Calculated properties

tetragonal Ga4Sb3As [I-42m] (600 K) was studied in r2SCAN+rVV10, where its median free path (heat carriers) equals 110 nm, its median speed (heat carriers) equals 2.3 km/s and its median lifetime (heat carriers) equals 48 ps.